DFT results

Formula & Space group & Case & Theory & Result \\
\hline
Cu2Ag7 & P-31m & at 3 GPa & EAM (force field) & volume 15.6 Å³ per atom \\
Ru3Co4Ag & Cm & - & PBEsol & magnetic moment 0.77 μB per atom \\
La3Ru2Ge3 & C2/m & -2% biaxial strain in the (010) plane & r2SCAN & volume 22.9 Å³ per atom \\
In3Ga2AlP6 & Pm & - & r2SCAN & electron effective mass 0.13 electron masses \\
Cd2SO4 & P2/c & - & rev-vdW-DF2 & formation energy -1.27 eV per atom \\
Rb2MgBr2Cl2 & I4/mmm & - & r²SCAN+SOC & formation energy -2.15 eV per atom \\
YLuAu6 & Pmm2 & +1.5% uniaxial strain along [001] & LDA & density of states within about 0.2 eV of the Fermi level 0.329 states/eV per atom \\
SnReSSe3 & Pm & - & HSE06 & density of states within about 0.2 eV of the Fermi level 0.324 states/eV per atom; spin polarisation near the Fermi level 19.58 %; largest spin moment on one atom 1.734 μB \\